First-principles data

| formula | space group | method | remark | net magnetization [μB per atom] |
|---|---|---|---|---|
| Y4BCF4 | P-3m1 | r²SCAN | - | 0.00 |
| In2GaPS2 | P3m1 | r2SCAN+rVV10 | - | 0.00 |
| Er2Ge2O7 | C2/m | r²SCAN | 4f moments left out | 0.00 |
| Heusler Co2MnSb | Fm-3m | r²SCAN | - | 1.50 |
| ordered Cd0.5Zn0.5Te | R3m | r2SCAN+rVV10 | - | 0.00 |
| Li15Cu8Si8 | F-43m | r²SCAN | - | 0.00 |
| Cr4AlGeC2 | P-6m2 | r²SCAN | - | 0.00 |
| RbAuSe | Cmcm | r2SCAN+rVV10 | - | 0.00 |
| MgSiF6 | R-3 | r2SCAN+rVV10 | - | 0.00 |
| Th4Ge3 | Pm-3m | r²SCAN | - | 0.00 |
| Sr2ZrO3 | Immm | r²SCAN | - | 0.00 |
| Pa2CuSi3 | P-6m2 | r²SCAN | - | 0.00 |
| K2Ta4O11 | R-3c | r²SCAN | - | 0.00 |
| ZrCu2Be3 | Cmmm | r²SCAN | - | 0.00 |
| neighborite (NaMgF3) | - | r2SCAN+rVV10 | - | 0.00 |
| K2ZnOS | Ima2 | r²SCAN | - | 0.00 |
| LuBi3O4Cl4 | Amm2 | r2SCAN+D4 | - | 0.00 |
| Ti4GeC3 | R-3m | r²SCAN | - | 0.00 |
| LiScS2 | P3m1 | r²SCAN | - | 0.00 |
| BaNiO2 | Cmcm | r2SCAN+U | - | 0.00 |
| LiRh2Sn | F-43m | r²SCAN | - | 0.00 |
| Li2PdIn | F-43m | LDA | - | 0.00 |
| ZrCl2 | P6_3/mmc | r2SCAN+D4 | - | 0.00 |
| TiTc3 | Fm-3m | PBE | - | 0.00 |